DFT results

Within r2SCAN, the niobium tungsten ruthenium silicide NbWRu6Si4 in #139 (uniaxial [001] strain of -1%) (remark: without LO-TO splitting) is found to have a highest-frequency Γ mode without LO–TO splitting of 424 cm^-1.
WTi2TaC4 in R3m was studied in MACE-MPA-0 (machine-learned potential) (remark: without LO-TO splitting), where its highest-frequency Γ mode without LO–TO splitting equals 686 cm^-1.
Within PBEsol, the zirconium iridium phosphide ZrIrP in #189 is found to have a cell volume per atom of 15.2 Å3/atom.
BaAuAgSnGe in C2 was studied in LDA, where its density of states within about 0.4 eV of the Fermi energy equals 0.393 states/eV per atom.
ordered Ta4Al0.5Ga0.5Ge in #89 was studied in PET-OMat-S (machine-learned potential), where its formation energy per atom equals -0.25 eV/atom.
Within LDA, ordered In0.2Sc0.2Ga0.2Al0.4N in #8 (remark: doubtful: it includes the strain energy of another functional's geometry) is found to have a formation energy per atom of -1.39 eV/atom.
Within r2SCAN, the platinum selenide PtSe in #160 is found to have a cell volume per atom of 19.2 Å3/atom.
the lithium scandium rhodium oxide Li2ScRhO4 in #10 was studied in PBEsol (remark: doubtful), where its static dielectric constant κ equals 26.7.
the platinum nickel silicide PtNi2Si3 in #123 was studied in PBEsol, where its cell volume per atom equals 12.1 Å3/atom.
Within r2SCAN, intermetallic Pt2Cd in #164 (lattice fixed to that of Pt2Ag) is found to have a density of states within about 0.2 eV of the Fermi energy of 0.477 states/eV per atom, a ⟨v_F⟩ of 7.275 10⁵ m/s, a Drude plasma energy ħω_p averaged over directions of 6.875 eV, a bare in-plane plasma frequency ω_p,ab of 7.698 eV, a c-axis unscreened plasma energy of 4.828 eV and an orientationally averaged ρλ figure of merit of 8.467 10⁻¹⁶ Ω m².
Within HSE06, CrGa2O4 in P-3m1 is found to have a max. atomic spin moment m_s of 3.283 μ_B.
Within r2SCAN, the cesium iridium selenide CsIrSe2 in #160 is found to have a theoretical smallest valence-to-conduction band gap at the same k-point of 1.476 eV.